1. TiMo2CN2 (space group P-6m2): PBEsol bulk elastic modulus 346 GPa
2. cubic Br3INa4 (space group #221): LDA bulk elastic modulus 25 GPa
3. WMoIrCu (space group Pmm2): PBEsol bulk elastic modulus 297 GPa
4. layered LiO2Rh (space group #166): PBEsol bulk elastic modulus 131 GPa